Simulation summary

non-crystalline Na2Si2O5, reaction Si-O + HF → Si-F + H-O of one molecule with one Si-O bond, one representative site, d(Si–O) = 1.67 Å, ∠Si–O–Si = 128°, attacked Si bound to 4 O, leaving O to 2 Si / r2SCAN+rVV10 (remark: barely checked against measurements; a learned potential made the glass; other bonds change too; probably about 0.2 eV too low, to judge by coupled cluster on molecules; the search is unsure in glasses with a metal; the highest of 2 saddles) / TS energy (relative to the isolated molecule and bare glass): 0.55 eV
amorphous SiOCN (hydrogen content 11 at.%, cell composition Si40O40N18C10H14), reaction Si-O + CH3OH → Si-OCH3 + H-O of one molecule with one Si-O bond, averaged over 3 representative bonds / r2SCAN on r2SCAN+rVV10 geometries (remark: barely checked against measurements; the glass is a bond-switching model; probably about 0.2 eV too low, to judge by coupled cluster on molecules; at some sites the attacked bond doesn't fully break; at some sites a higher saddle may lie on the way) / TS energy (relative to the isolated molecule and bare glass): 2.61 eV / E_act with respect to the molecule's most favorable state next to the bond: 2.84 eV
amorphous HfAl2O5, reaction Al-O + H2 → Al-H + H-O of one molecule with one Al-O bond, at one 1.79 Å bond picked as typical, with the attacked Al bonded to 4 O, and the leaving O to 1 Al and 2 Hf at angles of 120° and 128° to the bond / rev-vdW-DF2 on r2SCAN+rVV10 geometries (remark: barely checked against measurements; a learned potential made the glass; other bonds change too; probably about 0.2 eV too low, to judge by coupled cluster on molecules; the search is unsure in glasses with a metal; the attacked bond doesn't fully break) / TS energy (relative to the isolated molecule and bare glass): 2.59 eV / E_act with respect to the molecule's most favorable state next to the bond: 2.30 eV
non-crystalline ZrO2, reaction Zr-O + H2S → Zr-SH + H-O of one molecule with one Zr-O bond, minimum from a search over such bonds / r2SCAN+rVV10 (remark: barely checked against measurements; a learned potential made the glass; probably about 0.2 eV too low, to judge by coupled cluster on molecules; the search is unsure in glasses with a metal; the molecule may have easier ways to react; the attacked bond doesn't fully break) / TS energy (relative to the isolated molecule and bare glass): 1.00 eV
amorphous La2Hf2O7, reaction Hf-O + H2 → Hf-H + H-O of one molecule with one Hf-O bond, at one 1.98 Å bond picked for a low transition state, with the attacked Hf bonded to 6 O, and the leaving O to 1 Hf and 2 La at angles of 106° and 128° to the bond / PBE0-D3(BJ) on r2SCAN+rVV10 geometries (remark: barely checked against measurements; a learned potential made the glass; other bonds change too; probably about 0.2 eV too low, to judge by coupled cluster on molecules; the search is unsure in glasses with a metal; the attacked bond doesn't fully break; the energy may include a settling of the glass) / TS energy (relative to the isolated molecule and bare glass): 0.68 eV
non-crystalline GeO2, reaction Ge-O + NH3 → Ge-NH2 + H-O of one molecule with one Ge-O bond, one chosen typical bond, 1.76 Å, Ge under attack bonded to O at 1.76, 1.76, 1.76, 1.77 Å, leaving O with 2 Ge inclined 126° to the bond / r2SCAN+rVV10 (remark: barely checked against measurements; a learned potential made the glass; probably about 0.2 eV too low, to judge by coupled cluster on molecules; the highest of 2 saddles; includes a lasting rearrangement of the glass; a higher saddle may lie on the way) / TS energy (relative to the isolated molecule and bare glass): 0.79 eV
a-C:H with a hydrogen content of 36 at.% (simulation cell C96H54), reaction C=C + NH3 → C(NH2)-CH of one molecule with one C=C bond, at one 1.36 Å bond picked for a low transition state, with the attacked C bonded to 3 C, and the double bond's other C to 3 C at angles of 117° and 124° to the bond / PBE0-D3(BJ) on r2SCAN+rVV10 geometries (remark: barely checked against measurements; the glass is a bond-switching model; probably about 0.2 eV too low, to judge by coupled cluster on molecules) / TS energy (relative to the isolated molecule and bare glass): 1.71 eV / E_act with respect to the molecule's most favorable state next to the bond: 1.14 eV
amorphous As2Se3, reaction As-Se + H2 → As-H + H-Se of one molecule with one As-Se bond, at one 2.52 Å bond picked for a low product, with the attacked As bonded to 3 Se, and the leaving Se to 2 As at an angle of 87° to the bond / PBE0-D3(BJ) on r2SCAN+rVV10 geometries (remark: barely checked against measurements; a learned potential made the glass; probably about 0.2 eV too low, to judge by coupled cluster on molecules) / TS energy (relative to the isolated molecule and bare glass): 1.28 eV / E_act with respect to the molecule's most favorable state next to the bond: 1.31 eV
hydrogenated amorphous silicon carbonitride (SiCN:H) with 21% H (modelled as Si46N32C26H28), reaction Si-H + HCl → Si-Cl + H2 of one molecule with one Si-H bond, at one 1.5 Å bond picked as typical, with the attacked Si bonded to H at 1.50, C at 1.82, C at 1.84 and C at 1.88 Å, and the leaving H to 1 Si / PBE0-D3(BJ) on r2SCAN+rVV10 geometries (remark: barely checked against measurements; the glass is a bond-switching model; other bonds change too; this glass's gap and easiest reactions may be those of defects; probably about 0.2 eV too low, to judge by coupled cluster on molecules) / TS energy (relative to the isolated molecule and bare glass): 1.26 eV / E_act with respect to the molecule's most favorable state next to the bond: 0.61 eV
β-Si3N4(10-10) surface with 4.5 NH2 groups and 4.5 NH groups per nm², etch step (*N)3Si(NH2) + HF(g) + H2O(g) → (*N)3SiF + H2O(g) + NH3(g) (HF replacing NH2, with H2O as the proton's relay), 1.32 nm² slab model / HSE06-D3(BJ)//r2SCAN+rVV10 with a ωB97M-V cluster correction (remark: r2SCAN+rVV10 missed its lab check on barriers) / transition-state energy minus the sum of the isolated reactant energies: -0.82 eV / reverse barrier height measured from the adsorbed product state: 1.12 eV
α-cristobalite SiO2(101) slab terminated by 4.9 single Si–OH groups per nm² of surface, etch step (*NH)SiF(CH3)2 + HF(g) + NH3(g) → *NH2 + NH3(g) + SiF2(CH3)2(g) (HF breaking the last Si-N back bond, with NH3 as the proton's relay), 1.63 nm² slab model / HSE06-D3(BJ)//r2SCAN+rVV10 (remark: r2SCAN+rVV10 missed its lab check on barriers; a higher saddle may lie on the way) / transition-state energy minus the sum of the isolated reactant energies: -0.86 eV / reverse barrier height measured from the adsorbed product state: 0.32 eV
non-crystalline Ga2O3, reaction Ga-O + NH3 → Ga-NH2 + H-O of one molecule with one Ga-O bond, averaged over 3 representative bonds / r2SCAN+rVV10 (remark: barely checked against measurements; a learned potential made the glass; probably about 0.2 eV too low, to judge by coupled cluster on molecules; the search is unsure in glasses with a metal; at some sites the attacked bond doesn't fully break; a higher saddle may lie on the way; at some sites it includes a lasting rearrangement of the glass) / TS energy (relative to the isolated molecule and bare glass): 2.16 eV
non-crystalline Nb2O5, reaction Nb-O + H2 → Nb-H + H-O of one molecule with one Nb-O bond, one representative site, d(Nb–O) = 2 Å, ∠Nb–O–Nb = 163°, attacked Nb bound to 6 O, leaving O to 2 Nb / rev-vdW-DF2 on r2SCAN+rVV10 geometries (remark: barely checked against measurements; a learned potential made the glass; probably about 0.2 eV too low, to judge by coupled cluster on molecules; the search is unsure in glasses with a metal; reducing the cations instead may be far more favourable; the attacked bond doesn't fully break; a higher saddle may lie on the way) / TS energy (relative to the isolated molecule and bare glass): 1.79 eV / E_act with respect to the molecule's most favorable state next to the bond: 1.27 eV
non-crystalline ZrSiO4, reaction Zr-O + NH3 → Zr-NH2 + H-O of one molecule with one Zr-O bond, at one representative 2.24 Å Zr–O bond, attacked Zr coordinated by 6 O, leaving O by 1 Si and 2 Zr at 106° and 129° to that bond / r2SCAN+rVV10 (remark: barely checked against measurements; a learned potential made the glass; other bonds change too; probably about 0.2 eV too low, to judge by coupled cluster on molecules; the search is unsure in glasses with a metal; the attacked bond doesn't fully break) / TS energy (relative to the isolated molecule and bare glass): 2.37 eV
non-crystalline GeS2, reaction Ge-S + NH3 → Ge-NH2 + H-S of one molecule with one Ge-S bond, one representative site, d(Ge–S) = 2.22 Å, ∠Ge–S–Ge = 100°, attacked Ge bound to 4 S, leaving S to 2 Ge / r2SCAN+rVV10 (remark: barely checked against measurements; a learned potential made the glass; other bonds change too; probably about 0.2 eV too low, to judge by coupled cluster on molecules; the highest of 2 saddles) / TS energy (relative to the isolated molecule and bare glass): 1.10 eV
non-crystalline GeSe2, reaction Se-Se + H2S → Se-SH + H-Se of one molecule with one Se-Se bond, at a single 2.34 Å bond chosen to give a low transition state, with the attacked Se bonded to 1 Se and 1 Ge and the departing Se bonded to 1 Se and 1 Ge at 102° to the bond / r2SCAN on r2SCAN+rVV10 geometries (remark: barely checked against measurements; a learned potential made the glass; other bonds change too; probably about 0.2 eV too low, to judge by coupled cluster on molecules) / TS energy (relative to the isolated molecule and bare glass): 1.63 eV / E_act with respect to the molecule's most favorable state next to the bond: 1.54 eV
non-crystalline WO3, reaction W-O + HF → W-F + H-O of one molecule with one W-O bond, one representative site, d(W–O) = 1.94 Å, ∠W–O–W = 121°, attacked W bound to 6 O, leaving O to 2 W / r2SCAN+rVV10 (remark: barely checked against measurements; a learned potential made the glass; its cells are open ones, with large voids; probably about 0.2 eV too low, to judge by coupled cluster on molecules; the search is unsure in glasses with a metal; the attacked bond doesn't fully break) / TS energy (relative to the isolated molecule and bare glass): 0.62 eV / E_act with respect to the molecule's most favorable state next to the bond: 0.97 eV
H/Si(111) at a coverage of one H on every top-layer Si atom, etch step (*Si)Si(OH)3 + H(g) → *Si• + SiH(OH)3(g) (H• breaking the last Si-Si back bond), 1.15 nm² slab model / HSE06-D3(BJ)//r2SCAN+rVV10 with a CCSD(T) cluster correction (remark: this method missed its lab check on barriers; a lower path may exist; a state is metallic, and so sensitive to the k-mesh; its electronic state is in doubt; semilocal DFT tends to lower or remove radicals' barriers) / transition-state energy minus the sum of the isolated reactant energies: 0.97 eV
P-doped amorphous SiO2 (PSG) with eight Si atoms for every P atom (simulation cell Si32P4O74), reaction P=O + H2 → P(H)-OH of one molecule with one P=O bond, averaged over 3 representative bonds / PBE0-D3(BJ) on r2SCAN+rVV10 geometries (remark: barely checked against measurements; the glass is a bond-switching model; probably about 0.2 eV too low, to judge by coupled cluster on molecules) / TS energy (relative to the isolated molecule and bare glass): 2.16 eV / E_act with respect to the molecule's most favorable state next to the bond: 2.30 eV
non-crystalline GeSe, reaction Ge-Ge + HF → Ge-F + H-Ge of one molecule with one Ge-Ge bond, for one 2.5 Å bond taken as typical, between an attacked Ge with 2 Se and 2 Ge nearest neighbours and a leaving Ge with 2 Se and 2 Ge at 92°, 99° and 144° to the bond / rev-vdW-DF2 on r2SCAN+rVV10 geometries (remark: barely checked against measurements; a learned potential made the glass; probably about 0.2 eV too low, to judge by coupled cluster on molecules) / TS energy (relative to the isolated molecule and bare glass): 1.48 eV / E_act with respect to the molecule's most favorable state next to the bond: 1.94 eV
amorphous In2O3, reaction In-O + H2 → In-H + H-O of one molecule with one In-O bond, at one 2.11 Å bond picked as typical, with the attacked In bonded to 5 O, and the leaving O to 4 In at angles of 99°, 117° and 126° to the bond / PBE0-D3(BJ) on r2SCAN+rVV10 geometries (remark: barely checked against measurements; a learned potential made the glass; other bonds change too; probably about 0.2 eV too low, to judge by coupled cluster on molecules; the search is unsure in glasses with a metal; reducing the cations instead may be far more favourable) / TS energy (relative to the isolated molecule and bare glass): 1.79 eV / E_act with respect to the molecule's most favorable state next to the bond: 0.41 eV
monoclinic HfO2(-111) bearing 2.3 terminal OH and 2.3 bridging OH per nm² (hydroxylated), reaction O-H* + GeF4 → O-GeF3* + HF (first ligand exchange), lateral cell size 1.31 nm² / r2SCAN+rVV10 (remark: this method missed its lab check on barriers) / energy of the activated complex with the isolated reactants taken as zero: -2.04 eV / Ea,rev (from adsorbed products): 0.66 eV
BPSG (Si28B6P4O75 model, Si:B:P = 14:3:2), reaction B-O + HBr → B-Br + H-O of one molecule with one B-O bond, one scissile bond (1.38 Å, chosen for a low TS), attacked B center bound to 3 O, leaving-group O to 1 B and 1 Si at 127° to the scissile bond / rev-vdW-DF2 on r2SCAN+rVV10 geometries (remark: barely checked against measurements; the glass is a bond-switching model; probably about 0.2 eV too low, to judge by coupled cluster on molecules) / TS energy (relative to the isolated molecule and bare glass): 0.72 eV / E_act with respect to the molecule's most favorable state next to the bond: 1.16 eV
a-SiOC (9 at.% C, H-free, Si42C10O64 supercell), reaction Si-O + CH3OH → Si-OCH3 + H-O of one molecule with one Si-O bond, averaged over 3 representative bonds / r2SCAN on r2SCAN+rVV10 geometries (remark: barely checked against measurements; the glass is a bond-switching model; probably about 0.2 eV too low, to judge by coupled cluster on molecules) / TS energy (relative to the isolated molecule and bare glass): 2.03 eV
borosilicate glass with four B to 15 Si (modelled as Si30B8O72), reaction Si-O + H2 → Si-H + H-O of one molecule with one Si-O bond, at one 1.63 Å bond picked for a low transition state and for a low product, with the attacked Si bonded to 4 O, and the leaving O to 1 B and 1 Si at an angle of 137° to the bond / r2SCAN+rVV10 (remark: barely checked against measurements; the glass is a bond-switching model; probably about 0.2 eV too low, to judge by coupled cluster on molecules) / TS energy (relative to the isolated molecule and bare glass): 2.11 eV / E_act with respect to the molecule's most favorable state next to the bond: 2.04 eV
non-crystalline SnO2, reaction Sn-O + H2 → Sn-H + H-O of one molecule with one Sn-O bond, minimum from a search over such bonds / r2SCAN on r2SCAN+rVV10 geometries (remark: barely checked against measurements; a learned potential made the glass; probably about 0.2 eV too low, to judge by coupled cluster on molecules; the search is unsure in glasses with a metal; reducing the cations instead may be far more favourable; the attacked bond doesn't fully break; the H passes by way of another atom) / TS energy (relative to the isolated molecule and bare glass): 0.60 eV
silicon-rich hydrogenated amorphous silicon nitride (SiN:H) with 13% H (modelled as Si52N56H16), reaction Si-Si + NH3 → Si-NH2 + H-Si of one molecule with one Si-Si bond, at one 2.37 Å bond picked for a low product, with the attacked Si bonded to 3 N and 1 Si, and the leaving Si to 3 N and 1 Si at angles of 98°, 98° and 117° to the bond / r2SCAN+rVV10 (remark: barely checked against measurements; the glass is a bond-switching model; other bonds change too; probably about 0.2 eV too low, to judge by coupled cluster on molecules) / TS energy (relative to the isolated molecule and bare glass): 3.05 eV
amorphous Hf2Si2O5N2, reaction Si-O + H2 → Si-H + H-O of one molecule with one Si-O bond, at one 1.61 Å bond picked for a low transition state, with the attacked Si bonded to 3 O and 1 N, and the leaving O to 1 Si and 1 Hf at an angle of 97° to the bond / rev-vdW-DF2 on r2SCAN+rVV10 geometries (remark: barely checked against measurements; a learned potential made the glass; other bonds change too; probably about 0.2 eV too low, to judge by coupled cluster on molecules; the search is unsure in glasses with a metal; the attacked bond doesn't fully break; a higher saddle may lie on the way) / TS energy (relative to the isolated molecule and bare glass): 1.17 eV
amorphous Si40O70 cell representing SiOₓ at x = 1.75, reaction Si-Si + HBr → Si-Br + H-Si of one molecule with one Si-Si bond, for one 2.32 Å bond taken as typical, between an attacked Si with 3 O and 1 Si nearest neighbours and a leaving Si with 2 O and 2 Si at 106°, 106° and 117° to the bond / r2SCAN+rVV10 (remark: barely checked against measurements; the glass is a bond-switching model; other bonds change too; probably about 0.2 eV too low, to judge by coupled cluster on molecules) / TS energy (relative to the isolated molecule and bare glass): 2.79 eV / E_act with respect to the molecule's most favorable state next to the bond: 1.05 eV
amorphous MgSiO3, reaction Mg-O + H2 → Mg-H + H-O of one molecule with one Mg-O bond, at one 1.91 Å bond picked for a low transition state, with the attacked Mg bonded to 5 O, and the leaving O to 1 Si and 2 Mg at angles of 88° and 170° to the bond / PBE0-D3(BJ) on r2SCAN+rVV10 geometries (remark: barely checked against measurements; a learned potential made the glass; other bonds change too; probably about 0.2 eV too low, to judge by coupled cluster on molecules; the search is unsure in glasses with a metal; the attacked bond doesn't fully break) / TS energy (relative to the isolated molecule and bare glass): 1.13 eV / E_act with respect to the molecule's most favorable state next to the bond: 1.22 eV
non-crystalline La2Si2O7, reaction Si-O + H2S → Si-SH + H-O of one molecule with one Si-O bond, one representative site, d(Si–O) = 1.66 Å, ∠Si–O–Si = 118°, attacked Si bound to 4 O, leaving O to 2 Si / PBE0-D3(BJ) on r2SCAN+rVV10 geometries (remark: barely checked against measurements; a learned potential made the glass; other bonds change too; probably about 0.2 eV too low, to judge by coupled cluster on molecules; the search is unsure in glasses with a metal; the highest of 2 saddles; a higher saddle may lie on the way) / TS energy (relative to the isolated molecule and bare glass): 2.20 eV
non-crystalline CaMgSi2O6, reaction Ca-O + NH3 → Ca-NH2 + H-O of one molecule with one Ca-O bond, one 2.44 Å bond picked as representative, attacked Ca with 5 O and leaving O with 1 Si + 1 Mg + 2 Ca at 90°/95°/123° to the bond / r2SCAN+rVV10 (remark: barely checked against measurements; a learned potential made the glass; other bonds change too; probably about 0.2 eV too low, to judge by coupled cluster on molecules; the search is unsure in glasses with a metal; a higher saddle may lie on the way) / TS energy (relative to the isolated molecule and bare glass): 2.14 eV / E_act with respect to the molecule's most favorable state next to the bond: 1.87 eV